Computed values

| Formula | Case | Functional | Remark | Nuclear quadrupole coupling constant C_Q of ⁶⁷Zn [MHz] | EFG tensor asymmetry |
|---|---|---|---|---|---|
| amorphous InGaZnO4 of low density (5.53 g/cm³) | Zn atom (bonded to 3 O and 1 H; to 4 O without the defect; 1.77 Å from the defect) at an O vacancy holding one H (charge +1; as H on metal; the missing O was bonded to 1 In, 1 Ga and 2 Zn; nearest metals Ga at 1.9 Å, Zn at 2.0 Å, In at 2.3 Å, Zn at 2.6 Å and Ga at 3.5 Å) | r2SCAN | such values missed their lab check; a learned potential made the glass | 19.9 | 0.53 |